DFT results

Co1 Ge2 Ru1 Sr1 (I-4m2, tetragonal), point defect Pt<sub>Co</sub>, 1 in every 5 substituted
functional: r²SCAN
substitution energy: -1.59 eV

In5 Ir1 Zr1 (P4/mmm, tetragonal), point defect Hf<sub>Zr</sub>, 1 in every 4 substituted
functional: MACE-MPA-0 (machine-learned potential)
substitution energy: 0.68 eV

A15 V<sub>3</sub>Pd, point defect As<sub>Pd</sub>, 1 in every 8 substituted
functional: vdW-DF3-opt2
substitution energy: -1.44 eV

Ag1 Ni2 Ti2 (P4/mbm, tetragonal), point defect Nb<sub>Ti</sub>, 1 in every 12 substituted
functional: PET-OMAD-S (machine-learned potential)
substitution energy: 0.66 eV

Co3 Ge4 Ru1 Sr2 (C222, orthorhombic), point defect Au<sub>Co</sub> (site 2 of 3), 1 in every 9 substituted
functional: r²SCAN
remark: doubtful
substitution energy: -0.28 eV

Li2Tl (Cmcm), In substituting for Tl, 1 in 12
functional: r2SCAN+rVV10
substitution energy: -0.21 eV

As4 Ga7 N3 (R3, rhombohedral), point defect P<sub>N</sub>, 1 in every 6 substituted
functional: r2SCAN+D3(BJ)
substitution energy: -0.28 eV

2H-carborundum (P6<sub>3</sub>mc, hexagonal), point defect Se<sub>Si</sub>, 1 in every 18 substituted
functional: GGA-PBEsol
substitution energy: 5.89 eV

Cd2 Mg2 Se3 Te1 (C2, monoclinic), point defect Cl<sub>Se</sub> (site 2 of 2), 1 in every 12 substituted
functional: LDA
remark: doubtful: it includes the strain energy of another functional's geometry
substitution energy: 0.39 eV

Ag2ZnAsS4 (I-4), Si substituting for As, 1 in 4
functional: MACE-MPA-0 (machine-learned potential)
substitution energy: -2.40 eV

Mg2Si (Pnma), Ca substituting for Mg (13-fold site), 1 in 32
functional: r2SCAN+SOC
remark: doubtful: it includes the strain energy of another functional's geometry
substitution energy: -1.08 eV

GaAl2BAs4 (Pmm2), Ge substituting for Ga, 1 in 4
functional: LAK
remark: doubtful: it includes the strain energy of another functional's geometry
substitution energy: 1.71 eV